First-principles data

Compound & Symmetry & System & Functional & Remark & Lattice thermal conductivity κL at 300 K in the mass-only approximation for defect scattering [W/m-K] \\
\hline
4H-SiC & P63mc & Au on C's site, 4H polytype, hexagonal (h) C site, charge +3, no free-carrier scattering, 1e20 defects/cm³, averaged over directions & PBEsol (partly with r²SCAN force constants) + T-matrix and Boltzmann transport & the same calculation in r2SCAN missed its lab check on dopants that give free carriers; from a small supercell, whose images affect the defect strongly & 124 \\